DFT results

Within ωB97X-D3(BJ), gaseous Sn(OAc)⁺ (singlet, cation of: (acetato)tin) is found to have a Sn-O distance (center to ligand) of 2.123 Å and a O-Sn-O angle of 62 degrees. Within r²SCAN on HSE06 geometries, a Sn substitutional adjacent to interstitial Fe in Si (charge +1, spin 3/2, about C2v symmetry, nucleus: Si with 4 Si at 2.33 to 2.36 Å, 4.8 Å from the atom with the most spin, mean of 2 alike) (remark: the isotropic part lacks core polarization) is found to have an isotropic ²⁹Si hyperfine coupling a of -2.50 MHz and an axial ²⁹Si hyperfine coupling b (A∥ = a + 2b) of -1.02 MHz. Within optB88-vdW//r²SCAN+rVV10, the reaction N-H* + Hf(NMe2)4 → N-Hf(NMe2)3* + HNMe2 (Hf(NMe2)4 = tetrakis(dimethylamido)hafnium) on a-Si3N4 surface bearing 4.3 NH2 groups and 4.3 NH groups per nm² (1.16 nm² cell) (remark: r2SCAN+rVV10 missed its lab check on barriers; crowded by its periodic images; its edge-sharing tetrahedra may be unusually reactive; one patch of a glass that a learned potential made; the adsorbed molecule has a nearly broken bond; the slab has a lower form) is found to have an activation barrier (from the adsorbed state) of 0.35 eV. amorphous indium gallium oxide (1:1 In:Ga) with one O replaced by N (at an O site originally bonded to Ga at 1.82 Å, Ga at 2.01 Å, In at 2.16 Å, In at 2.20 Å) was studied in HSE06 (remark: a learned potential made the glass; not checked against measurements, and a related check on crystals missed; a single hole may be bound too weakly; one site in one model), where its transition level below conduction band (+1/0) equals -0.42 eV and its transition level above valence band (+1/0) equals 2.98 eV. The initial uptake of MoCl5 after the inhibitor aniline (100 Pa; a layer with a one-molecule gap in each cell wherever it stays) on bare Co(0001) surface relative to amorphous SiO2 with 4.1 OH nm⁻² (precursor at 10 Pa) was studied in transition-state theory on rev-vdW-DF2//r²SCAN+rVV10 (no better than guessing on published processes) (remark: this method missed its lab check on sticking probabilities; first steps on ideal surfaces, not a film's selectivity; one patch of a glass that a learned potential made; the slab has a lower form; this approach missed its lab check on selectivity; uptake on Co(0001) may be too high; uptake on SiO2 may be too low), where its log10 of the uptake rate on Co(0001) over that on SiO2 (250 °C) equals 2.0, its log10 of the uptake rate on Co(0001) over that on SiO2 (400 °C) equals 2.5 and its log10 of the uptake rate on Co(0001) over that on SiO2 (550 °C) equals 2.8. The reaction [C2H3O2]* + WF6 → F* + [C2H3O2]WF5 at a full inhibitor layer of acetic acid (bound by AcOH + OH* → C2H3O2* + H2O; 3.4 per nm²) on amorphous SiO2 with 4.1 OH/nm² (1.45 nm² cell) was studied in ωB97M-V//r²SCAN+rVV10 (remark: not checked against measurements; an unconfirmed saddle; one patch of a glass that a learned potential made; the slab has a lower form), where its transition-state energy (relative to the separated reactants) equals 0.90 eV and its activation barrier (from the adsorbed state) equals 1.33 eV. MgPt5As in No. 123 (r2SCAN structure) was studied in LAK, where its mean Fermi velocity equals 6.49 ×10⁵ m/s. The reaction Ga* + 3 F* + Sn(acac)2(g) → GaF2(acac)(g) + SnF(acac)(g) at the added Ga atom (originally bonded to 6 F) on (01-12) surface of GaF3 with one extra GaF3 unit (2.01 nm² cell) was studied in HSE06-D3(BJ)//r²SCAN+rVV10 (remark: r2SCAN+rVV10 missed its lab check on which materials etch), where its overall reaction energy per atom removed equals 1.19 eV. Within RPBE + defect scattering theory, interstitial H in CuAl2 in No. 140 (remark: not checked against measurements) is found to have a residual resistivity in the dilute limit (averaged over directions) of 1.94 μΩ cm per at.%. A Hf atom (in C9H24HfN3; bonded to 3 N, and to 2 O of the surface) of the adsorbed product of the step O-H* + Hf(NEtMe)4 → O-Hf(NEtMe)3* + HNEtMe on monoclinic ZrO2(-111) hydroxylated to 4.5 bridged OH groups/nm² (coverage 0.75 per nm²) was studied in r²SCAN ΔSCF on r²SCAN+rVV10 geometries (remark: not checked against measurements; the product may have lower forms; less sure for a transition metal in a compound), where its core-level Hf 4f7/2 binding-energy shift (relative to Hf bonded to 4 N in gaseous Hf(NEtMe)4) equals -0.04 eV, its initial-state part of the Hf 4f7/2 shift (relative to Hf bonded to 4 N in gaseous Hf(NEtMe)4) equals 0.81 eV and its final-state (screening) part of the Hf 4f7/2 shift (relative to Hf bonded to 4 N in gaseous Hf(NEtMe)4) equals -0.85 eV. Within rev-vdW-DF2, an ordered monolayer of the phosphonic acid C10H6F17O3P (R-PO(OH)2 → RPO3H* + ½ H2, R = 1H,1H,2H,2H-perfluorodecyl) on bare (110)-oriented tantalum surface (3.72 molecules per nm², 2 per cell) is found to have a number of gauche bonds in the tails of 1 per cell, a mean number of bonds to the surface of 2.5 per molecule and a mean bond length from the molecule's O to the surface's Ta of 2.24 Å. Within ωB97X-D3(BJ), the gas-phase abstraction pathway from RuOF4 + CH3 to RuOF3 + CH3F is found to have a Hirshfeld charge on the Ru in the first product of 0.94 e, a C-F distance (new bond in the second product) of 1.39 Å, a C-F Mayer bond order (new bond in the second product) of 0.86 and a Hirshfeld charge on the C in the second product of -0.01 e.